First-principles data

Al₃PAs₂ [#119] / WC (remark: doubtful) / electron effective mass 0.32 m_e
In₂S₂Se [#9] / r2SCAN / electron effective mass 0.21 m_e
Sn₃ZrSe₈ [#164] / r2SCAN+rVV10 / electron effective mass 0.53 m_e
BeZn3S4 [P-43m] / r2SCAN / electron effective mass 0.25 m_e
GeC₂N₂S₂ [#2] / rVV10 / electron effective mass 1.14 m_e
BeMg₄SSe₄ [#160] / PBEsol / electron effective mass 0.20 m_e
Na₂CuAsS₄ [#121] / r2SCAN / electron effective mass 0.53 m_e
La₃YAg₄Te₈ [#1] / PBEsol / electron effective mass 0.55 m_e
InAl₃P₂Sb₂ [#5] / LDA / electron effective mass 0.34 m_e
Mg₅SSeTe₃ [#160] / r2SCAN / electron effective mass 0.24 m_e
KScTeSe [#1] / TM (remark: doubtful) / electron effective mass 0.65 m_e
Mg₆S₅Te [#8] / PBEsol / electron effective mass 0.24 m_e
AgCuZnSiTe₃Se [#1] / PBEsol / electron effective mass 0.07 m_e
AlGaTe₅ [#82] / SCAN+rVV10 / electron effective mass 0.43 m_e
Na₂CdPbS₂Se₂ [#42] / PBEsol (remark: doubtful: the gap is so narrow that the bands may be inverted) / electron effective mass 0.16 m_e
RbK₂P [#225] / LDA / electron effective mass 0.15 m_e
RbKZnO₂ [#107] / revTPSS / electron effective mass 0.58 m_e
InMoO₄F [#12] / PBEsol (remark: doubtful) / electron effective mass 2.32 m_e
KRb₂Cu₃P₂ [#166] / PBEsol / electron effective mass 0.45 m_e
CaInO₆I [#149] / r2SCAN / electron effective mass 0.48 m_e
Ba₂PbSrO₄ [#65] / HISS / electron effective mass 0.57 m_e
Mg2TeSe [P4/mmm], 1 + 1 superlattice / MS-PBEl / electron effective mass 0.25 m_e
SrLu₂Se₄ [#227] / PBEsol / electron effective mass 0.46 m_e
Zn3InAlS6 [R3] / r2SCAN / electron effective mass 0.26 m_e